Calculated properties

Task: estimate the r2SCAN on r2SCAN+rVV10 geometries result for a surface Hf atom (bonded to 6 O, and to N of the adsorbate; 1.1 Å below the adsorbate-free surface's top heavy atom) beside intact adsorbed NF3 on bare (-111) surface of monoclinic HfO2 (at a coverage of 0.76/nm²) (remark: at best metastable, as a reacted form is lower).
Answer: ground-state QTAIM charge of Hf 2.63 e and q_Bader(Hf) with the core hole (hole charge included) 2.75 e